{"formula": "ordered Sn0.25Ge0.75Te", "sg": "Pm-3m, #221", "xc": "GGA-PBEsol", "remark": "doubtful: the cell and its end members may not have kept one structure", "mixing energy relative to SnTe and GeTe in the Fm-3m structure [meV/atom]": 27.95}
{"formula": "ordered Sn0.75Ge0.25Te", "sg": "Pm-3m, #221", "xc": "PET-MAD-S 1.6 (machine-learned potential)", "remark": "doubtful: the cell and its end members may not have kept one structure", "mixing energy relative to SnTe and GeTe in the Fm-3m structure [meV/atom]": 23.31}